With r2SCAN+SOC, we obtain for trigonal NbAlCN in P3m1, #156 a calculated E_gap of 0.00 eV.
Calculations on Ti5Ga2N3 in R-3m with HSEsol yield a D(E) averaged from about 0.4 eV below to about 0.4 eV above EF of 0.352 states/eV per atom.
Calculations on Mn replacing Al (Mn_{Al}) in trigonal AlCo2Si2 in P-3m1, #164 (1 in 6) with DFT (PBEsol) yield a ΔE_sub of 1.12 eV.
With r2SCAN+SOC, we obtain for PdIn in Pm-3m a D(E) averaged from about 0.4 eV below to about 0.4 eV above EF of 0.312 states/eV per atom.
With DFT (PBEsol), we obtain for hexagonal AlPtMg2 in P6_3/mmc, #194 a volume of 17.6 Å3/atom.
Calculations on the (110) face of chalcopyrite GaCuSe2 in I-42d, #122 (7.9 Å film) with HSEsol yield an E_vac − E_VBM of 5.94 eV.
Calculations on the (110) face of tetragonal ordered Sr0.75Ca0.25S in P4/mmm, #123 (5.9 Å film) with DFT (PBEsol) yield an EA of 2.04 eV.
With HSE06+D3(BJ), we obtain for Te replacing S (Te_{S}) in tetragonal Bi2Ag2O2SSe in P4mm, #99 (1 in 4) (remark: doubtful: it includes the strain energy of another functional's geometry) a ΔE_sub of 0.69 eV.
Calculations on S replacing Cl (S_{Cl}) in monoclinic ZnN4H8Cl2 in C2/m, #12 (1 in 6) with RS-DDH (remark: doubtful) yield a calculated maximum bandgap in the neighbourhood of the Fermi energy of 3.454 eV.
Calculations on Ni substituting for Co in VCo3 in Pm-3m (1 in 24) with DFT (PBEsol) yield a D(E) averaged from about 0.4 eV below to about 0.4 eV above EF of 0.982 states/eV per atom.
Calculations on a neutral vacancy on the F sublattice (V_{F}) (next to 1 Mn and 2 Zn) in orthorhombic ZnMnF4 in Pnc2, #30 (24-atom cell) with hybrid DFT (HSE06) (remark: not the ground state) yield a mean radial displacement of the defect's first coordination shell (positive outward) of -0.117 Å and a maximum atomic displacement in the host lattice of 0.447 Å.
Calculations on the (110) face of tetragonal Al4Mo in I4/m, #87 (9.3 Å film) with r2SCAN+SOC (remark: doubtful: it includes the strain energy of another functional's geometry) yield a specific surface energy of 1.74 J m⁻².